DFT results

r²SCAN + SOC run on cesium protactinium fluoride (Cs2PaF7) (space group No. 15), valence-band holes (remark: The holes are so heavy that they may hop rather than move in bands, which the calculation assumes) finished: S at carrier concentration 1e+18 cm⁻³ and T = 300 K = 752 μV/K, S at carrier concentration 1e+19 cm⁻³ and T = 300 K = 553 μV/K, S at carrier concentration 1e+20 cm⁻³ and T = 300 K = 354 μV/K, S at carrier concentration 1e+21 cm⁻³ and T = 300 K = 152 μV/K
r²SCAN + SOC run on ScBr3 (space group R-3), electrons finished: S at carrier concentration 1e+18 cm⁻³ and T = 300 K = -771 μV/K, S at carrier concentration 1e+19 cm⁻³ and T = 300 K = -573 μV/K, S at carrier concentration 1e+20 cm⁻³ and T = 300 K = -375 μV/K, S at carrier concentration 1e+21 cm⁻³ and T = 300 K = -180 μV/K
HSE06 + SOC run on LiCdBO3 (space group No. 2), electron carriers finished: S at carrier concentration 1e+18 cm⁻³ and T = 300 K = -400 μV/K, S at carrier concentration 1e+19 cm⁻³ and T = 300 K = -209 μV/K, S at carrier concentration 1e+20 cm⁻³ and T = 300 K = -67 μV/K
r²SCAN + SOC run on strontium gold scandium selenide (SrAuScSe3) (space group No. 11), electron carriers (remark: The undoped crystal's own electrons and holes change the coefficient by 10 μV/K or more up to 10¹⁹ per cm³ at 300 K, up to 10²⁰ at 600 K and up to 10²⁰ at 900 K, and the second set's often at heavier doping and lower temperature too. Those values hang on the gap, and on giving electrons and holes the same relaxation time. r2SCAN usually makes a gap too narrow. HSE06 gives these bands a gap of 0.50 eV) finished: S at carrier concentration 1e+18 cm⁻³ and T = 300 K = -28 μV/K, S at carrier concentration 1e+19 cm⁻³ and T = 300 K = -132 μV/K, S at carrier concentration 1e+20 cm⁻³ and T = 300 K = -84 μV/K
HSE06 + SOC run on barium magnesium silicide (BaMg2Si2) (space group No. 139), valence-band holes finished: S at carrier concentration 1e+18 cm⁻³ and T = 300 K = 5 μV/K, S at carrier concentration 1e+19 cm⁻³ and T = 300 K = 5 μV/K, S at carrier concentration 1e+20 cm⁻³ and T = 300 K = 6 μV/K, S at carrier concentration 1e+21 cm⁻³ and T = 300 K = 11 μV/K
r²SCAN + SOC run on cesium gold germanide (Cs3AuGe4) (space group No. 59), valence-band holes (remark: The undoped crystal's own electrons and holes change the coefficient by 10 μV/K or more up to 10¹⁸ per cm³ at 900 K, and the second set's often at heavier doping and lower temperature too. Those values hang on the gap, and on giving electrons and holes the same relaxation time. r2SCAN usually makes a gap too narrow. HSE06 gives these bands a gap of 1.24 eV) finished: S at carrier concentration 1e+18 cm⁻³ and T = 300 K = 610 μV/K, S at carrier concentration 1e+19 cm⁻³ and T = 300 K = 412 μV/K, S at carrier concentration 1e+20 cm⁻³ and T = 300 K = 218 μV/K, S at carrier concentration 1e+21 cm⁻³ and T = 300 K = 65 μV/K
r²SCAN + SOC run on copper tin sulfide (Cu2SnS3) (space group No. 36), valence-band holes (remark: The undoped crystal's own electrons and holes change the coefficient by 10 μV/K or more up to 10¹⁹ per cm³ at 300 K, up to 10²⁰ at 600 K and up to 10²⁰ at 900 K, and the second set's often at heavier doping and lower temperature too. Those values, of which some even have their sign reversed, hang on the gap, and on giving electrons and holes the same relaxation time. r2SCAN usually makes a gap too narrow. HSE06 gives these bands a gap of 0.70 eV) finished: S at carrier concentration 1e+18 cm⁻³ and T = 300 K = -70 μV/K, S at carrier concentration 1e+19 cm⁻³ and T = 300 K = 138 μV/K, S at carrier concentration 1e+20 cm⁻³ and T = 300 K = 190 μV/K, S at carrier concentration 1e+21 cm⁻³ and T = 300 K = 83 μV/K
r²SCAN + SOC run on SrTa2O3(PO4)2 (space group R-3m), electrons finished: S at carrier concentration 1e+18 cm⁻³ and T = 300 K = -506 μV/K, S at carrier concentration 1e+19 cm⁻³ and T = 300 K = -310 μV/K, S at carrier concentration 1e+20 cm⁻³ and T = 300 K = -131 μV/K, S at carrier concentration 1e+21 cm⁻³ and T = 300 K = -79 μV/K